Q: What does RPBE give for the (10-10) surface of IrPd12Pt3Sb16 (space group P-3m1)?
A: The RPBE ΔE_ads(*H) is -0.16 eV, the RPBE ΔE_ads(*S) is -0.15 eV and the ΔE_H* − ΔE_S* (RPBE) is -0.02 eV.

Task: estimate the RPBE result for the (001) surface of TaNi2Te2 (space group Pnma).
Answer: RPBE ΔE_ads(*H) 0.36 eV, RPBE ΔE_ads(*S) 1.65 eV and ΔE_H* − ΔE_S* (RPBE) -1.29 eV

Q: What does RPBE give for Y8SiTe7Br2 (space group P-1) (remark: −0.35 eV on another face)?
A: The RPBE ΔE_ads(*H) is -0.61 eV.

Task: estimate the RPBE result for the (0 0 1) facet of HfZnCu2S4 (space group I-42m, #121).
Answer: RPBE ΔE_ads(*H) 1.17 eV